Computed values

* Sr-Pd-In compound Sr₃Pd₃In₈ [Immm]: r²SCAN mean atomic volume 25 A^3/atom
* lanthanum rhodium telluride La₆Rh₃Te [P2₁/m]: r²SCAN mean atomic volume 31 A^3/atom